W2C (P-31m), Pt on C's site, the lowest of the inequivalent sites
functional: PBEsol on r2SCAN geometries
remark: not checked against measurements
dissolution energy of Pt with bulk Pt and diamond as reference states: 4.98 eV

gas-phase silylation reaction Ti(CH3)Cl3 + Si2Cl6 → Ti(SiCl3)(CH3)Cl2 + SiCl4
functional: ωB97X-D3(BJ)
S(products) − S(reactants) at 298 K and 1 bar: 11.8 J/(mol K)
ΣZPE(products) − ΣZPE(reactants): -3.1 kJ/mol

amorphous Si42C10O64 cell representing H-free SiOC with 9 at.% C, reaction Si-O + HBr → Si-Br + H-O of one molecule with one Si-O bond, at one 1.63 Å bond picked as typical, with the attacked Si bonded to 4 O, and the leaving O to 2 Si at an angle of 134° to the bond, in the product
functional: r2SCAN+rVV10
remark: the glass is a bond-switching model; the attacked bond doesn't fully break
distance between the attacked Si and the leaving O: 2.07 Å
Si(attacked)–Br(molecule) distance: 2.28 Å
distance between the attacking molecule's bromine and the transferring hydrogen: 2.93 Å
d(O_leaving–H_transferred): 0.98 Å

Si3Ge:Tl (P-4m2, 4.17% of Si sites, [Tl] = 1.5×10²¹ cm⁻³), ordered alloy, periodic array of neutral dopants, site beside 2 Si and 2 Ge, at the undoped r2SCAN lattice, site symmetry mm2, no spin-orbit coupling
functional: HSE06 on r2SCAN geometries
remark: not checked against measurements; another form is close in energy, and other methods may prefer it
shift on doping of the fourth-lowest level into which the valence band edge splits: 0.404 eV
spectral weight of the fourth-lowest level into which the valence band edge splits: 39 %

amorphous In-Zn-O with In:Zn = 1:1, O atom (neighbours Zn at 2.02 Å (which has 5 O), In at 2.17 Å (5 O), In at 2.18 Å (5 O), Zn at 2.29 Å (4 O); 2.66 Å from the defect) at an O vacancy (charge 0; the missing O was bonded to 2 In and 2 Zn; nearest metals In at 1.7 Å, In at 2.0 Å, Zn at 2.1 Å, Zn at 2.5 Å and In at 3.6 Å)
functional: LAK on r2SCAN geometries
remark: such values missed their lab check; a learned potential made the glass
¹⁷O NMR quadrupolar coupling parameter C_Q: -2.15 MHz
quadrupole asymmetry parameter η: 0.38

C2H5* → CH3CH* + H* on Hf/N-terminated HfN(100)
functional: rev-vdW-DF2
C-H bond length in the transition state (breaking bond): 1.93 Å
TS imaginary mode frequency with a frozen slab (absolute value): 695 1/cm
Bader charge on the adsorbate in the transition state (net): -1.03 e
ZPVE correction to the forward barrier height: -0.16 eV

ferroelectric orthorhombic hafnium(IV) oxide, N(O)–Al(Hf), charge -1, spin 1/2, on the O site with 3 Hf at a mean 2.10 Å, about C1 symmetry, nucleus: Al with 5 O at 1.92 to 2.09 Å and 1 N at 1.97 Å, part of the defect, 1.97 Å from the atom with the most spin
functional: r2SCAN on HSE06 geometries
remark: the electron may be partly the host's own
quadrupole coupling constant CQ(²⁷Al): -6.64 MHz
∫(ρ↑ − ρ↓) dV over the atom's Voronoi cell: -0.005 electrons

single adatom of Co on Cu(111) with one quarter of its top-layer sites taken by Ag
functional: transition-state theory on PBEsol with r2SCAN+rVV10's prefactor
remark: not checked against measurements; the added element's arrangement is assumed
hopping rate per path in the easiest direction at 25 °C: 6100 s⁻¹
hopping rate per path in the easiest direction at 100 °C: 370000 s⁻¹
hopping rate per path in the easiest direction at 250 °C: 3.9e+07 s⁻¹
hopping rate per path in the easiest direction at 400 °C: 5.1e+08 s⁻¹

diamond-cubic germanium (Fd-3m), Pt(Ge) defect, at the measured lattice, charge -1, spin 1/2, about Cs symmetry, nucleus: Ge with 4 Ge at 2.44 to 2.45 Å, 4.02 Å from the atom with the most spin, mean of 2 alike
functional: r2SCAN on HSE06 geometries
remark: sensitive to the k-mesh; rough, as it's sensitive to the k-mesh; the isotropic part lacks core polarization
a_iso(⁷³Ge): -19.6 MHz
uniaxial part (A∥ − A_iso)/2 of the Ge-73 hyperfine tensor: -2.25 MHz

adlayer of MeCp on Si-terminated HfSi(210) (axes b < c < a), 2.14 nm² cell
functional: r2SCAN+rVV10//rev-vdW-DF2
remark: not checked against measurements; the surface itself rearranges
average formation energy per adsorbate with respect to CH4 and H2 gases, 3.7 adsorbates/nm²: 6.36 eV

polar orthorhombic (Pca21) Hf0.25Zr0.75O2 with Ga on 12.5% of the cation sites and compensating vacancies on 3.12% of the O sites, stress-free, one quasi-random Zr21Hf7Ga4O62 cell, single domain, axis 1 the long one and 3 along the polarization as counted from fluorite
functional: HSE
remark: not checked against measurements; the polar phase is strongly distorted; uncertain, as one strain is very soft
33 component of the piezoelectric strain tensor d: -2.0 pm/V
31 component of the piezoelectric strain tensor d: -2.7 pm/V
32 component of the piezoelectric strain tensor d: -3.4 pm/V
15 component of the piezoelectric strain tensor d: -3.3 pm/V
24 component of the piezoelectric strain tensor d: 10.6 pm/V

amorphous In2O3, In atom (neighbours O at 2.13, 2.18, 2.20, 2.25 and 2.29 Å; H at 1.89 Å; nearest metal In at 3.21 Å; 1.89 Å from the defect) at an O vacancy holding one H (charge +1; as H on metal; the missing O was bonded to 4 In; nearest metals In at 2.3 Å, In at 2.4 Å, In at 2.5 Å, In at 2.6 Å and In at 3.5 Å)
functional: LAK on r2SCAN geometries
remark: such values missed their lab check, which had only other elements; a learned potential made the glass
C_Q (e²qQ/h) of ¹¹⁵In: 163 MHz
quadrupole asymmetry parameter η: 0.09

HfSiO4 (hafnium(IV) silicate) (I41/amd), Y(Hf)–P(Si), charge -1, spin 1/2, about C1 symmetry, nucleus: O with 1 P at 1.68 Å and 2 Hf at 2.08 to 2.19 Å, 1.68 Å from the atom with the most spin
functional: PBEsol on HSE06 geometries
remark: this charge is never the stable one
isotropic ¹⁷O HFCC: -130 MHz
anisotropic part b of the ¹⁷O hyperfine interaction (A∥ = a_iso + 2b): -24.4 MHz
¹⁷O CQ: -3.81 MHz
∫(ρ↑ − ρ↓) dV over the atom's Voronoi cell: 0.159 electrons

gaseous SiF2BrI, name: bromodifluoroiodosilane
functional: binary-encounter-Bethe (BEB) theory on G0W0 levels//ωB97X-D3(BJ)
remark: this method missed its lab check
peak total electron-impact ionisation cross-section: 13.2 Å²

bare 4H-SiC(11-20), Si atom (bonded to 3 C and N) of intact adsorbed SiMe3(NMe2), coverage 0.93 per nm²
functional: PBEsol ΔSCF on r2SCAN+rVV10 geometries
remark: its lab check passed, but had no case like this; at best metastable, as a reacted form is lower
Si 2p3/2 core-level binding energy (CLBE, from the surface's pre-adsorption vacuum level, aligned to one measured peak): 106.72 eV
binding energy offset of the silicon 2p3/2 photoemission peak from the substrate's own peak: 1.15 eV

Sc2O3 (amorphous), one Kr atom, at one cell's bottleneck, in a ring of 5 Sc and 5 O atoms, centred 1.16 Å from the nearest atom of the undisturbed glass, closest contact Kr to O 2.52 Å
functional: r2SCAN+rVV10
remark: a learned potential made the glass; bonds of the glass change; a lower path may be missing
length of the activated jump: 3.2 Å
maximum net displacement of a glass atom in the jump over the barrier: 0.6 Å
activation energy for that single hop out of the shallower well (coarser computational settings): 0.37 eV
barrier height of that single hop above the lower of its two minima, at coarser numerical settings: 1.32 eV